First-principles data

| crystal | symmetry | system | theory | remark | result |
|---|---|---|---|---|---|
| Cd₂Ba₃Sb₄ | C2/m | n-type conduction | r²SCAN + SOC | The undoped crystal's own electrons and holes change the coefficient by 10 μV/K or more up to 10²⁰ per cm³ at 300 K, up to 10²⁰ at 600 K and up to 10²⁰ at 900 K, and the second set's often at heavier doping and lower temperature too. Those values hang on the overlap, and on giving electrons and holes the same relaxation time. r2SCAN can close a real gap. HSE06 gives these bands no gap | peak thermoelectric power factor per relaxation time at room temperature 2.3 ×10¹⁰ W/(m K² s); peak thermoelectric power factor per relaxation time at 600 K 4.7 ×10¹⁰ W/(m K² s); peak thermoelectric power factor per relaxation time at 900 K 7.1 ×10¹⁰ W/(m K² s) |
| HgTlCl₃ | Pnma | free holes | r²SCAN + SOC | - | peak thermoelectric power factor per relaxation time at room temperature 8.6 ×10¹⁰ W/(m K² s); peak thermoelectric power factor per relaxation time at 600 K 17 ×10¹⁰ W/(m K² s); peak thermoelectric power factor per relaxation time at 900 K 20 ×10¹⁰ W/(m K² s) |
| InCd₂AgS₄ | I-42m | free holes | r²SCAN + SOC | The undoped crystal's own electrons and holes change the coefficient by 10 μV/K or more up to 10¹⁸ per cm³ at 900 K, and the second set's often at heavier doping and lower temperature too. Those values hang on the gap, and on giving electrons and holes the same relaxation time. r2SCAN usually makes a gap too narrow. HSE06 gives these bands a gap of 1.77 eV | peak relaxation-time-normalized power factor at room temperature with S at least 100 μV K⁻¹ in absolute value 14 ×10¹⁰ W/(m K² s) |
| Zn₄Te₃Se | P-43m | n-type conduction | HSE06 + SOC | - | peak thermoelectric power factor per relaxation time at room temperature 2.9 ×10¹⁰ W/(m K² s); peak thermoelectric power factor per relaxation time at 600 K 8.7 ×10¹⁰ W/(m K² s); peak thermoelectric power factor per relaxation time at 900 K 16 ×10¹⁰ W/(m K² s) |
| PtSr₈Si₂O₁₄ | C2 | free holes | HSE06 + SOC | The holes are so heavy that they may hop rather than move in bands, which the calculation assumes | peak thermoelectric power factor per relaxation time at room temperature 4.1 ×10¹⁰ W/(m K² s); peak thermoelectric power factor per relaxation time at 600 K 3.2 ×10¹⁰ W/(m K² s); peak thermoelectric power factor per relaxation time at 900 K 2.4 ×10¹⁰ W/(m K² s) |
| AgLaBaTeS₂ | Cmcm | free holes | HSE06 + SOC | - | peak thermoelectric power factor per relaxation time at room temperature 8.8 ×10¹⁰ W/(m K² s); peak thermoelectric power factor per relaxation time at 600 K 16 ×10¹⁰ W/(m K² s); peak thermoelectric power factor per relaxation time at 900 K 22 ×10¹⁰ W/(m K² s) |
| YOF (yttrium oxyfluoride) | P2₁/c | n-type conduction | r²SCAN + SOC | - | peak relaxation-time-normalized power factor at 600 K with S at least 100 μV K⁻¹ in absolute value 8.8 ×10¹⁰ W/(m K² s) |
| SrS (strontium sulfide) | Pm-3m | n-type conduction | HSE06 + SOC | - | peak thermoelectric power factor per relaxation time at room temperature 11 ×10¹⁰ W/(m K² s); peak thermoelectric power factor per relaxation time at 600 K 38 ×10¹⁰ W/(m K² s); peak thermoelectric power factor per relaxation time at 900 K 72 ×10¹⁰ W/(m K² s) |
| BiIrP | P2₁/c | n-type conduction | r²SCAN + SOC | The undoped crystal's own electrons and holes change the coefficient by 10 μV/K or more up to 10¹⁸ per cm³ at 300 K, up to 10¹⁹ at 600 K and up to 10²⁰ at 900 K, and the second set's often at heavier doping and lower temperature too. Those values, of which some even have their sign reversed, hang on the gap, and on giving electrons and holes the same relaxation time. r2SCAN usually makes a gap too narrow. HSE06 gives these bands a gap of 0.44 eV | peak thermoelectric power factor per relaxation time at room temperature 8.1 ×10¹⁰ W/(m K² s); peak thermoelectric power factor per relaxation time at 600 K 26 ×10¹⁰ W/(m K² s); peak thermoelectric power factor per relaxation time at 900 K 44 ×10¹⁰ W/(m K² s) |
| HgMgS₂ | P3m1 | free holes | HSE06 + SOC | - | peak thermoelectric power factor per relaxation time at room temperature 12 ×10¹⁰ W/(m K² s); peak thermoelectric power factor per relaxation time at 600 K 29 ×10¹⁰ W/(m K² s); peak thermoelectric power factor per relaxation time at 900 K 44 ×10¹⁰ W/(m K² s) |
| PdSnS3 | C2/m | holes | HSE06 + SOC | - | peak thermoelectric power factor per relaxation time at room temperature 4.6 ×10¹⁰ W/(m K² s); peak thermoelectric power factor per relaxation time at 600 K 9.6 ×10¹⁰ W/(m K² s); peak thermoelectric power factor per relaxation time at 900 K 15 ×10¹⁰ W/(m K² s) |
| wurtzite gallium phosphide | - | free holes | r²SCAN + SOC | - | peak relaxation-time-normalized power factor at 600 K with S at least 100 μV K⁻¹ in absolute value 21 ×10¹⁰ W/(m K² s) |
| Li3IrH6 | Pnma | holes | r²SCAN + SOC | The holes are so heavy that they may hop rather than move in bands, which the calculation assumes | peak thermoelectric power factor per relaxation time at room temperature 5.0 ×10¹⁰ W/(m K² s); peak thermoelectric power factor per relaxation time at 600 K 4.8 ×10¹⁰ W/(m K² s); peak thermoelectric power factor per relaxation time at 900 K 4.6 ×10¹⁰ W/(m K² s) |
| L-antimony(III) oxyfluoride | - | free holes | HSE06 + SOC | - | peak thermoelectric power factor per relaxation time at room temperature 6.4 ×10¹⁰ W/(m K² s); peak thermoelectric power factor per relaxation time at 600 K 16 ×10¹⁰ W/(m K² s); peak thermoelectric power factor per relaxation time at 900 K 26 ×10¹⁰ W/(m K² s) |
| AlScCO | P6₃mc | n-type conduction | r²SCAN + SOC | - | peak thermoelectric power factor per relaxation time at room temperature 19 ×10¹⁰ W/(m K² s); peak thermoelectric power factor per relaxation time at 600 K 60 ×10¹⁰ W/(m K² s); peak thermoelectric power factor per relaxation time at 900 K 100 ×10¹⁰ W/(m K² s) |
| cubic double perovskite TaScBa₂O₆ | - | free holes | HSE06 + SOC | - | peak thermoelectric power factor per relaxation time at room temperature 36 ×10¹⁰ W/(m K² s); peak thermoelectric power factor per relaxation time at 600 K 66 ×10¹⁰ W/(m K² s); peak thermoelectric power factor per relaxation time at 900 K 82 ×10¹⁰ W/(m K² s) |